1. tetragonal CsFeGeO$_4$ (I$\bar{4}$), transition: Néel: r²SCAN fit to orders Weiss temperature θ from a fit to spin-configuration energies -179 K, spin-wave bandwidth (total-energy mapping method) 13 meV, magnon speed from a fit to the energies of magnetic configurations 8.0 km/s